{"formula": "theta-aluminum oxide", "case": "Vac_Al, charge -1, spin 1, on the Al site with 4 O at a mean 1.77 Å, about C2h symmetry, nucleus: Al with 6 O at 1.85 to 2.02 Å, 1.89 Å from the atom with the most spin, mean of 4 alike", "xc": "r²SCAN on HSE06 geometries", "aluminum-27 nuclear quadrupole coupling eQV_zz/h [MHz]": 3.19, "spin density integrated over the atom's Voronoi cell [electrons]": -0.006}